{"compound": "ordered Pd3Te0.5Se0.5", "space_group": "Amm2", "method": "r2SCAN", "states at the Fermi level [per eV per atom]": 0.46}
{"compound": "IrBr3Cl", "space_group": "Cc", "method": "r2SCAN+rVV10", "states at the Fermi level [per eV per atom]": 0.37}
{"compound": "Nb4W3Mo", "space_group": "Pmmm", "method": "r2SCAN", "states at the Fermi level [per eV per atom]": 0.58}
{"compound": "GaCrRh2", "space_group": "Fm-3m", "method": "r2SCAN", "states at the Fermi level [per eV per atom]": 0.96}
{"compound": "FeZr3", "space_group": "C2/m", "method": "r2SCAN", "states at the Fermi level [per eV per atom]": 0.96}
{"compound": "SnIn6Mg5", "space_group": "Immm", "method": "r2SCAN", "states at the Fermi level [per eV per atom]": 0.38}
{"compound": "CuNi8Fe2", "space_group": "C2/m", "method": "r2SCAN", "states at the Fermi level [per eV per atom]": 0.85}
{"compound": "Rh3Co2La8", "space_group": "C2/m", "method": "r2SCAN", "states at the Fermi level [per eV per atom]": 0.53}
{"compound": "CaCo2Ga2", "space_group": "I4/mmm", "method": "r2SCAN", "states at the Fermi level [per eV per atom]": 0.25}
{"compound": "Y6Rh5Au", "space_group": "Cmmm", "method": "r2SCAN", "states at the Fermi level [per eV per atom]": 0.53}
{"compound": "Zn5AuSc6", "space_group": "Cmmm", "method": "r2SCAN", "states at the Fermi level [per eV per atom]": 0.67}
{"compound": "Zn2Rh2B", "space_group": "P4/mbm", "method": "r2SCAN", "states at the Fermi level [per eV per atom]": 0.25}
{"compound": "Ca2Ir4GaGe3", "space_group": "P-4m2", "method": "r2SCAN", "states at the Fermi level [per eV per atom]": 0.39}
{"compound": "TlCdSm", "space_group": "P6_3/mmc", "method": "r2SCAN", "states at the Fermi level [per eV per atom]": 0.53}
{"compound": "6H-IrSrO3", "method": "r2SCAN", "states at the Fermi level [per eV per atom]": 0.40}
{"compound": "Rh3Mg", "space_group": "I4/mmm", "method": "r2SCAN", "states at the Fermi level [per eV per atom]": 0.71}
{"compound": "Zn3NiBa", "space_group": "Cmcm", "method": "r2SCAN", "states at the Fermi level [per eV per atom]": 0.39}
{"compound": "Sn3Zn4Ba", "space_group": "P4/mmm", "method": "r2SCAN", "states at the Fermi level [per eV per atom]": 0.30}
{"compound": "SnAl4Ni15", "space_group": "P4/mmm", "method": "r2SCAN", "states at the Fermi level [per eV per atom]": 0.55}
{"compound": "Zn4Au3Mg2", "space_group": "C2/m", "method": "r2SCAN", "states at the Fermi level [per eV per atom]": 0.20}
{"compound": "AgPtCa2", "space_group": "P2_1/m", "method": "r2SCAN", "states at the Fermi level [per eV per atom]": 0.35}
{"compound": "δ-Ni2Si", "method": "r2SCAN", "states at the Fermi level [per eV per atom]": 0.47}
{"compound": "Co2NdB2", "space_group": "P2_1/c", "method": "r2SCAN", "states at the Fermi level [per eV per atom]": 0.44}
{"compound": "SnCuPdTi", "space_group": "F-43m", "method": "r2SCAN", "states at the Fermi level [per eV per atom]": 0.48}